Computed values

| formula | space group | theory | result |
|---|---|---|---|
| TiNbMn$_2$ | P4/mmm, No. 123 | r²SCAN | mean Bader basin volume (Ti) 9.9 Å³; mean Bader basin volume (Nb) 14.6 Å³; mean Bader basin volume (Mn) 15.2 Å³ |
| Rh$_6$Ga$_2$B | Fm$\bar{3}$m, No. 225 | r²SCAN | elastic constant (C11) 322 GPa; elastic constant (C12) 186 GPa; elastic constant (C44) 104 GPa |
| Li$_2$MgPb | Fm$\bar{3}$m, No. 225 | r²SCAN | elastic constant (C11) 41.8 GPa; elastic constant (C12) 28.3 GPa; elastic constant (C44) 43.9 GPa |
| RbSbF$_5$ | P1, No. 1 | r²SCAN | mean Bader basin volume (Rb) 26.7 Å³; mean Bader basin volume (Sb) 15.6 Å³; mean Bader basin volume (F) 16.5 Å³ |